With HSE06 on r2SCAN geometries, we obtain for an O atom (bonded to 1 Ga and 3 Zn; 2.42 Å from the defect) at interstitial H (charge -1; as H on metal; nearest metals Zn at 1.7 Å, Ga at 1.8 Å, Zn at 2.6 Å, Ga at 2.7 Å and Zn at 2.7 Å) in a-GaZnO (Ga:Zn = 1:1) (remark: such values missed their lab check; a learned potential made the glass; usually not the lowest form at this charge) a ¹⁷O C_Q of -3.72 MHz.